DFT results

crystal  space group  case  functional  average volume per atom [Å3/atom]
TaW₇  No. 12  under biaxial strain of -2.25% in the (001) plane  GGA-PBEsol  15.5